First-principles data

1. bixbyite In2O3(111) slab with 6.8 H adatoms per nm² on its originally bare surface, removal of one surface atom as H2O(g), 1.78 nm² slab cell: rev-vdW-DF2//r2SCAN+rVV10 (remark: not checked against measurements; a rebuilt layer, which a real surface needn't reach; an upper bound; electrons probably enter the slab's conduction band, so it's sensitive to the cell and method) ΔE_removal at the most favorable site found, with any ligands drawn from the surface 0.80 eV
2. MoCl5 adsorbed on Mo(321): rev-vdW-DF2 (remark: some starts fell apart, so it may be short-lived) vibrational zero-point energy change accompanying adsorption 0.02 eV, net Bader charge of the adsorbate -1.78 e, adsorbate-induced work function change, one adsorbate per 1.11 nm² 0.78 eV, highest harmonic vibrational frequency of the adsorbate 313 cm-1